Calculated properties

- PtN2 in Pa-3, Bi substituting for Pt, 1 in 8: DFT-LDA (remark: doubtful) cell spin magnetic moment 0.085 μ_B, highest spin moment of any atom 0.007 μ_B
- Ta₂Rh₅Ni in Pbam, No. 55, Fe_Ni defect, substitution level 1/4: GGA-PBEsol (remark: doubtful) cell spin magnetic moment 2.086 μ_B
- Co₂PtNiAl₄ in R3̄m, No. 166, Al_Pt (q = 0) defect, supercell of 32 atoms: r²SCAN+rVV10 (remark: doubtful) cell spin magnetic moment 9.414 μ_B
- Ga₂SiO₅ in Cmcm, No. 63, Ni_Ga defect, 25% Ni-doped: TASK cell spin magnetic moment 0.998 μ_B, highest spin moment of any atom 0.880 μ_B